Calculated properties

Nb2V2WMo (C2/m); SevenNet-0 (machine-learned potential); volume 16.3 Å³/atom